Computed values

Calculations on Au with r2SCAN + Boltzmann transport yield an electron mean free path at 295 K, ρλ/ρph of 30.3 nm and a λe (current-weighted, T = 295 K) of 31.3 nm.
With LAK on r2SCAN geometries, we obtain for an O atom (bonded to 4 In; 3.05 Å from the defect) at interstitial H (charge -1; as H on metal; nearest metals In at 1.8 Å, In at 2.1 Å, Zn at 2.6 Å, Ga at 3.1 Å and In at 3.2 Å) in amorphous oxide with a metal composition of In:Ga:Zn = 3:1:2 (remark: such values missed their lab check; a learned potential made the glass; usually not the lowest form at this charge) a ¹⁷O quadrupolar coupling constant C_Q of -1.67 MHz.
Calculations on SrAu2Ga2 (P4/nmm) (r2SCAN structure) with HSE06 + Boltzmann transport with a constant relaxation time (remark: the same calculation in r2SCAN missed its lab check on Hall coefficients for a constant mean free path; the mean Hall coefficient's sign depends on the scattering that is assumed; so anisotropic that a polycrystal's value can lie far from the mean) yield an ordinary RH at 295 K (H ∥ a, low-field limit, negative if electron-like) of 0.120 ×10⁻¹⁰ m³/C, a normal Hall coefficient at 295 K in a weak magnetic field parallel to c (negative for n-type conduction) of -0.794 ×10⁻¹⁰ m³/C and a directionally averaged low-field Hall coefficient R0 at T = 295 K of -0.184 ×10⁻¹⁰ m³/C.
Calculations on the reaction SiCl2(g) → SiCl2* (addition to dangling bonds; the Si atom bridges the two sites) at two neighbouring top atoms (bare Si and bare Si) on 4H-SiC(0001), otherwise H-terminated (lateral cell area of 0.98 nm²) with r2SCAN+rVV10 yield a smaller of the two new Si–Si bond distances in the product structure of 2.52 Å and a final-state Si–Si bond length for the longer of the two newly formed bonds of 2.52 Å.
With rev-vdW-DF2, we obtain for a layer of adsorbed NH3 on Si-terminated TiSi(210) (lattice parameters b < c < a) (lateral cell area: 0.97 nm²) (remark: not checked against measurements) a mean energy of adsorption per adsorbed species at 1.0 nm⁻² (more negative = stronger binding, zero = unbound) of -1.20 eV, a mean energy of adsorption per adsorbed species at 2.1 nm⁻² (more negative = stronger binding, zero = unbound) of -1.13 eV, a mean energy of adsorption per adsorbed species at 3.1 nm⁻² (more negative = stronger binding, zero = unbound) of -1.06 eV, a mean energy of adsorption per adsorbed species at 4.1 nm⁻² (more negative = stronger binding, zero = unbound) of -1.01 eV, a mean energy of adsorption per adsorbed species at 5.1 nm⁻² (more negative = stronger binding, zero = unbound) of -0.83 eV and a mean energy of adsorption per adsorbed species at 6.2 nm⁻² (more negative = stronger binding, zero = unbound) of -0.71 eV.
Calculations on H atom elimination from SnH3F upon gas-phase electron capture to leave the SnH2F⁻ anion with r2SCAN-D4//ωB97X-D3(BJ) (remark: not checked against measurements) yield a thermodynamic threshold (T = 0 K) of 0.77 eV.
With transition-state theory on r2SCAN+rVV10, we obtain for the reaction AsH3 → AsH2* + H* (with the H going to the surface's O, opening one of the surface's Si-O bonds) on dried non-crystalline SiO2 featuring exposed, strained Si sites and free OH groups at an areal density of 1.4 nm⁻² (1.45 nm² supercell, gas pressure 10 Pa) (remark: this method missed its lab check on sticking probabilities; one patch of a glass that a learned potential made; the slab has a lower form) a log10 of the site-normalised net rate (s⁻¹) at 150 °C, parallel reactions not considered of -7.1, a log10 of the site-normalised net rate (s⁻¹) at 250 °C, parallel reactions not considered of -5.5, a log10 of the site-normalised net rate (s⁻¹) at 350 °C, parallel reactions not considered of -4.4 and a log10 of the site-normalised net rate (s⁻¹) at 450 °C, parallel reactions not considered of -3.8.
With rev-vdW-DF2, we obtain for CH3O* dissociation to HCHO* + H* at the (10-15) surface of ruthenium (remark: this method missed its lab check) an intrinsic activation energy of the surface step, from the adsorbed reactant of 0.55 eV.
Calculations on gaseous ZrCl3(OiPr) (name: trichloro(isopropoxo)zirconium) with PBE0-D3(BJ)//ωB97X-D3(BJ) (remark: not checked against measurements) yield an ionization energy without geometry relaxation of 10.55 eV, an adiabatic ionization potential of 9.92 eV, a vertical electron affinity of 0.26 eV, an EA_ad of 0.94 eV and an anion VDE of 1.84 eV.
With HSE06, we obtain for ferroelectric Pca21-phase Hf0.5Zr0.5O2 with uncompensated V_O (3.12% of O sites) (fully relaxed (zero stress), one Hf16Zr16O62 SQS realization, single ferroelectric domain, Voigt axes 1 ∥ long lattice vector and 3 ∥ P counted from fluorite) (remark: not checked against measurements) a 33 component of the piezoelectric stress tensor e of -1.60 C/m2, a 31 component of the piezoelectric stress tensor e of -1.69 C/m2, a 32 component of the piezoelectric stress tensor e of -1.53 C/m2, a 15 component of the piezoelectric stress tensor e of -0.27 C/m2 and a 24 component of the piezoelectric stress tensor e of 0.59 C/m2.
Calculations on the gas-phase reaction SiMe2Cl2 + HF → SiMe2FCl + HCl with transition-state theory on r2SCAN-D4//PBE0-D3(BJ) (remark: not checked against measurements; the barrier from the reactants' complex may be much higher) yield a log10(k_obs/s⁻¹) under pseudo-first-order conditions, 100 Pa co-reactant, 200 °C of -8.4, a log10(k_obs/s⁻¹) under pseudo-first-order conditions, 100 Pa co-reactant, 300 °C of -6.4 and a log10(k_obs/s⁻¹) under pseudo-first-order conditions, 100 Pa co-reactant, 400 °C of -5.1.
Calculations on a free-standing (010) slab of antipolar orthorhombic (Pbca) ZrO2 with 6 cation layers (bare slab, lateral cell dimensions optimized, areas based on the original cut, indices in the 10.1 × 5.3 × 5.1 Å basis) with r2SCAN+rVV10 (remark: not checked against measurements) yield a mean bond length in cation plane 1 from each surface, averaged over both sides of 2.066 Å, a mean bond length in cation plane 2 from each surface, averaged over both sides of 2.149 Å and a mean bond length in cation plane 3 from each surface, averaged over both sides of 2.157 Å.
With DD-RSH-CAM, we obtain for substitutional B on the Hf site in triclinic ordered Hf0.5Zr0.5O2 (P-1) (atomically ordered alloy) (remark: this method missed its lab check) an E(+3/0) - E_VBM of 1.65 eV, an E_CBM - E(+3/0) of 4.86 eV, an E(0/−1) - E_VBM of 1.76 eV and an E_CBM - E(0/−1) of 4.75 eV.
With r2SCAN+rVV10, we obtain for antipolar orthorhombic (Pbca) HfO2 with Si on 12.5% of the cation sites, with the dopants filling adjacent cation planes in turn, normal to the polar phase's a axis (stress-free, Hf28Si4O64 cell) (remark: not checked against measurements) an energy relative to the polar orthorhombic Pca2_1 phase of 47.1 meV per formula unit.
With r2SCAN+rVV10, we obtain for the V/o-ZrO2/V stack in short circuit ((001)-oriented Pca2_1 film, (110)-oriented metal) (8 cation layers in the film, V (bcc, Im-3m) strained to the film's in-plane lattice, sharp-interface monodomain model, P defined with respect to cubic fluorite) (remark: the same calculation in HSE06 missed its lab check; a band edge is near the Fermi level in r2SCAN+rVV10, so carriers may spill into the film) an electron barrier Φe at the interface with negative bound polarization charge of 0.90 eV, a Φn (P pointing toward the interface) of 0.25 eV, a hole barrier height for polarization directed away from the interface of 3.52 eV and a φBp at the interface where P points from the film into the electrode of 4.17 eV.
With RPBE//rev-vdW-DF2, we obtain for the reaction Si(CH3)(N(C(CH3)(NCH3))(CH3))* → Me-amd* + SiCH3* on Cu(111) (Me-amd: N,N'-dimethylacetamidinate) (remark: not checked against measurements) a ΔrE for separately adsorbed species of 0.15 eV.